Ni₂CaGe₂ in #139, wavelength: 633, thickness: 10; PBEsol; mean absorption of a small sphere in water from 400 to 700 nm: 21.0 μm² per μm³; mean absorption of a small sphere in water from 700 to 1350 nm: 8.9 μm² per μm³; mean ε2 of the transitions between bands from 800 to 2500 nm: 22.2
Ca2NiSi in Pnma; r²SCAN; mean absorption of a small sphere in water from 400 to 700 nm: 21.4 μm² per μm³
La6Rh3Pd in R3, wavelength: 633, thickness: 10; r²SCAN; mean absorption of a small sphere in water from 400 to 700 nm: 15.2 μm² per μm³; mean absorption of a small sphere in water from 700 to 1350 nm: 5.0 μm² per μm³; mean ε2 of the transitions between bands from 800 to 2500 nm: 43.2
AlBaGeF in #129; r2SCAN+rVV10; mean absorption of a small sphere in water from 400 to 700 nm: 3.2 μm² per μm³
InCa₂N in #63, wavelength: 633, thickness: 10; PBEsol; mean absorption of a small sphere in water from 400 to 700 nm: 21.5 μm² per μm³; mean absorption of a small sphere in water from 700 to 1350 nm: 5.7 μm² per μm³; mean ε2 of the transitions between bands from 800 to 2500 nm: 18.3
antiperovskite AlSc₃C in #221; r²SCAN; mean absorption of a small sphere in water from 400 to 700 nm: 10.2 μm² per μm³